r2SCAN meta-GGA gives tetragonal MgAu₅Te [P4/mmm] an elastic constant (C11) of 122 GPa, an elastic constant (C12) of 88.6 GPa, an elastic constant (C13) of 87.5 GPa, an elastic constant (C33) of 145 GPa, an elastic constant (C44) of 18.1 GPa and an elastic constant (C66) of 28.4 GPa.